First-principles data

Calculations on Zr₂Ir (I4/mcm) with GGA-PBEsol yield a V/N of 19.7 Å3/atom.
Calculations on TiOs (Pm3̄m) (on the lattice of HfOs) with revTPSS yield a mean density of states in a window of roughly ±0.2 eV centred on EF of 0.185 states/eV per atom and a mean magnitude of the group velocity on the Fermi surface of 6.334 10⁵ m/s.
Calculations on TiZr₂NbN₄ (P6̄m2) with PET-MAD-S 1.6 (machine-learned potential) yield an elastic stiffness c44 of 151.5 GPa, a Voigt-Reuss-Hill Poisson ratio ν_VRH of 0.203, a longitudinal sound velocity vl (polycrystalline) of 8.185 km/s, a transverse acoustic velocity vT in polycrystalline form of 4.998 km/s and a Debye temperature ΘD from the average sound velocity of 737.5 K.
With PBE+D3(BJ), we obtain for GeSiC2 (P-6m2) (+0.75% shear strain between [11-20] and [0001]) an incompressibility of 87 GPa.